tetragonal V2Fe2BiSb (space group No. 115) by SevenNet-0 (machine-learned potential) -> energy of mixing from VFeSb and VFeBi in the F-43m structure 2.658 meV/atom